Crystal  Case  Functional  Remark  NQCC C_Q for ¹⁷O [MHz]  EFG tensor asymmetry
melt-quenched amorphous InGaZnO4 (quench rate 3 K/ps)  O atom (bonded to 2 In and 2 Zn at 2.04 to 2.17 Å), defect-free quenched configuration #5  r²SCAN  such values missed their lab check; a learned potential made the glass  3.34  0.57